Calculated properties

zincblende MgS | DFT-LDA | Voigt–Reuss–Hill shear modulus 18.73 GPa | Young's modulus E in the Hill approximation 51.07 GPa | second-order elastic constant C<sub>11</sub> 75.27 GPa | second-order elastic constant C<sub>12</sub> 55.64 GPa | second-order elastic constant C<sub>44</sub> 28.83 GPa